We ran HSE06 on Sr₃GeH₂ [Cmcm] and found that its density ρ is 3.654 g/cm3, its mean nearest-neighbour distance is 2.575 Å, its cell length a is 9.424 Å, its lattice parameter b is 12.46 Å, its c is 5.224 Å and its Ge-site bond length averaged over the 8 nearest neighbours is 3.441 Å.